DFT results

| compound | symmetry | case | functional | remark | result |
|---|---|---|---|---|---|
| the Al vacancy on Al-terminated fluorite PtAl2(111) | - | ideal cut, lowest-energy termination | r2SCAN + transition-state theory with r2SCAN vibrations | this method missed its lab check on pure metals' adatoms | log10 of the defect's own diffusion coefficient in cm²/s at 300 °C -10.6; log10 of the surface mass-transport diffusivity δD in cm³/s at 100 °C (stoichiometric crystal) -37.6; log10 of the surface mass-transport diffusivity δD in cm³/s at 300 °C (stoichiometric crystal) -27.6; log10 of the surface mass-transport diffusivity δD in cm³/s at 400 °C (stoichiometric crystal) -24.8 |
| Al adatom on Al/Sc-terminated C15 Al2Sc(110) | - | unreconstructed, termination with the lowest surface energy | RPBE + transition-state theory with r2SCAN vibrations | the same calculation in r2SCAN missed its lab check on pure metals' adatoms; uses lower magnetic states in which it wasn't relaxed; this ideal face wouldn't be stable in equilibrium | log10 of the defect's own diffusion coefficient in cm²/s at 300 °C (along [-110]) -15.1 |
| the Mo adatom on Mo/Si-terminated A15 Mo3Si(211) | - | ideal cut, lowest-energy termination | r2SCAN + transition-state theory with r2SCAN vibrations | this method missed its lab check on pure metals' adatoms; this ideal face wouldn't be stable in equilibrium | log10 of the defect's own diffusion coefficient in cm²/s at 300 °C (along [01-1]) -17.2; log10 of the surface mass-transport diffusivity δD in cm³/s at 100 °C (along [01-1], stoichiometric crystal) -45.3; log10 of the surface mass-transport diffusivity δD in cm³/s at 300 °C (along [01-1], stoichiometric crystal) -32.9; log10 of the surface mass-transport diffusivity δD in cm³/s at 400 °C (along [01-1], stoichiometric crystal) -29.5 |
| adatom of silicon on the Si-terminated (100) facet of PdSi in the MnP structure | - | non-reconstructed surface | RPBE + transition-state theory with r2SCAN vibrations | the same calculation in r2SCAN missed its lab check on pure metals' adatoms; a lower path may exist; another, rearranged cut of this plane is lower; this ideal face wouldn't be stable in equilibrium | log10 of the defect's own diffusion coefficient in cm²/s at 300 °C (along [010]) -5.7 |
| Rh monovacancy on the Si termination of MnP-type RhSi(011) | - | unreconstructed, termination with the lowest surface energy | RPBE + transition-state theory with r2SCAN vibrations | the same calculation in r2SCAN missed its lab check on pure metals' adatoms; a lower path may exist | log10 of the defect's own diffusion coefficient in cm²/s at 300 °C (across [100]) -17.4; log10 of the surface mass-transport diffusivity δD in cm³/s at 100 °C (across [100], stoichiometric crystal) -51.5; log10 of the surface mass-transport diffusivity δD in cm³/s at 300 °C (across [100], stoichiometric crystal) -36.3; log10 of the surface mass-transport diffusivity δD in cm³/s at 400 °C (across [100], stoichiometric crystal) -32.1 |
| lutetium monosilicide | Cmcm | substitutional Lu on the Si sublattice paired with a single Si vacancy | RPBE + transition-state theory with r2SCAN vibrations | the same calculation in r2SCAN missed its lab check on diffusion in compounds | log10 of the defect's own diffusion coefficient in cm²/s at 300 °C (along a) -28.1 |
| copper dialuminide | I4/mcm | aluminum self-interstitial (Al_i) | RPBE + transition-state theory with r2SCAN vibrations | the same calculation in r2SCAN missed its lab check on diffusion in compounds; its lowest form is Al on Cu's site plus Cu interstitial | log10 of the defect's own diffusion coefficient in cm²/s at 300 °C (along c) -9.2 |
| Al adatom on Al4Ca(112) (I4/mmm phase, Al-terminated) | - | unreconstructed, termination with the lowest surface energy | r2SCAN + transition-state theory with r2SCAN vibrations | this method missed its lab check on pure metals' adatoms | log10 of the defect's own diffusion coefficient in cm²/s at 300 °C (along [-110]) -7.7; log10 of the surface mass-transport diffusivity δD in cm³/s at 100 °C (along [-110], stoichiometric crystal) -26.7; log10 of the surface mass-transport diffusivity δD in cm³/s at 300 °C (along [-110], stoichiometric crystal) -20.6; log10 of the surface mass-transport diffusivity δD in cm³/s at 400 °C (along [-110], stoichiometric crystal) -19.0 |
| Cu3Al | Pmmn | Cu–Al vacancy pair, axes labelled so that a is shorter than b | r2SCAN + transition-state theory with r2SCAN vibrations | this method missed its lab check on diffusion in compounds; its lowest form is 2 × Cu vacancy plus Cu on Al's site; a lower path may exist | log10 of the defect's own diffusion coefficient in cm²/s at 300 °C (along b) -11.2 |
| nickel monosilicide | Pnma | nickel self-interstitial (Ni_i) | PBEsol + transition-state theory with r2SCAN vibrations | the same calculation in r2SCAN missed its lab check on diffusion in compounds | log10 of the defect's own diffusion coefficient in cm²/s at 300 °C (along a) -19.6 |
| calcium vacancy on the calcium-terminated (100) face of C15-type Al2Ca | - | unreconstructed, termination with the lowest surface energy | RPBE + transition-state theory with r2SCAN vibrations | the same calculation in r2SCAN missed its lab check on pure metals' adatoms; this ideal face wouldn't be stable in equilibrium | log10 of the defect's own diffusion coefficient in cm²/s at 300 °C (along the faster of two perpendicular surface axes) -12.5 |
| lone copper atom adsorbed on the (210) plane of its own fcc crystal (Cu) | - | non-reconstructed surface | RPBE + transition-state theory with r2SCAN vibrations | the same calculation in r2SCAN missed its lab check; this ideal face wouldn't be stable in equilibrium | log10 of the defect's own diffusion coefficient in cm²/s at 300 °C (across [001]) -7.7 |
| ditantalum silicide | I4/mcm | tantalum-site vacancy (V_Ta) | RPBE + transition-state theory with r2SCAN vibrations | the same calculation in r2SCAN missed its lab check on diffusion in compounds | log10 of the defect's own diffusion coefficient in cm²/s at 300 °C (in the basal plane) -26.7 |
| hafnium disilicide | Cmcm | hafnium self-interstitial (Hf_i) | PBEsol + transition-state theory with r2SCAN vibrations | the same calculation in r2SCAN missed its lab check on diffusion in compounds; its lowest form is Hf on Si's site plus Si interstitial; a lower path may exist | log10 of the defect's own diffusion coefficient in cm²/s at 300 °C (along c) -11.4 |
| Ru2Si | Pnma | silicon self-interstitial (Si_i) | PBEsol + transition-state theory with r2SCAN vibrations | the same calculation in r2SCAN missed its lab check on diffusion in compounds; a lower path may exist | log10 of the defect's own diffusion coefficient in cm²/s at 300 °C (along a) -10.3 |
| Al3Y | P63/mmc | Al vacancy | RPBE + transition-state theory with r2SCAN vibrations | the same calculation in r2SCAN missed its lab check on diffusion in compounds | log10 of the defect's own diffusion coefficient in cm²/s at 300 °C (in the basal plane) -16.5 |
| ZrAl | Cmcm | Zr-Al divacancy | PBEsol + transition-state theory with r2SCAN vibrations | the same calculation in r2SCAN missed its lab check on diffusion in compounds; a lower path may exist | log10 of the defect's own diffusion coefficient in cm²/s at 300 °C (along a) -10.1 |
| scandium monosilicide | Cmcm | silicon self-interstitial (Si_i) | PBEsol + transition-state theory with r2SCAN vibrations | the same calculation in r2SCAN missed its lab check on diffusion in compounds | log10 of the defect's own diffusion coefficient in cm²/s at 300 °C (along c) -15.0 |
| the Al adatom on fcc Al(210) | - | ideal cut | PBEsol + transition-state theory with r2SCAN vibrations | the same calculation in r2SCAN missed its lab check; this ideal face wouldn't be stable in equilibrium | log10 of the defect's own diffusion coefficient in cm²/s at 300 °C (along [001]) -6.9 |
| HfAl | Cmcm | hafnium-site vacancy (V_Hf) | RPBE + transition-state theory with r2SCAN vibrations | the same calculation in r2SCAN missed its lab check on diffusion in compounds; a lower path may exist | log10 of the defect's own diffusion coefficient in cm²/s at 300 °C (along b) -18.9 |
| CaSi | Cmcm | Ca vacancy | r2SCAN + transition-state theory with r2SCAN vibrations | this method missed its lab check on diffusion in compounds; uses lower magnetic states in which it wasn't relaxed | log10 of the defect's own diffusion coefficient in cm²/s at 300 °C (along c) -12.7 |
| Al adatom on Al-terminated D513 Ni2Al3(10-10) | - | unreconstructed, termination with the lowest surface energy | RPBE + transition-state theory with r2SCAN vibrations | the same calculation in r2SCAN missed its lab check on pure metals' adatoms | log10 of the defect's own diffusion coefficient in cm²/s at 300 °C (along [010]) -7.8 |
| titanium disilicide | Fddd | silicon self-interstitial (Si_i), a < b < c | PBEsol + transition-state theory with r2SCAN vibrations | the same calculation in r2SCAN missed its lab check on diffusion in compounds; the barrier is too low for transition-state theory | log10 of the defect's own diffusion coefficient in cm²/s at 300 °C (along a) -3.5 |
| single Al adatom on the mixed Al–Cu-terminated C2/m CuAl(20-1) surface | - | ideal cut, cell with β = 125° | PBEsol + transition-state theory with r2SCAN vibrations | the same calculation in r2SCAN missed its lab check on pure metals' adatoms; another, rearranged cut of this plane is lower; this ideal face wouldn't be stable in equilibrium | log10 of the defect's own diffusion coefficient in cm²/s at 300 °C (along [0-10]) -7.9 |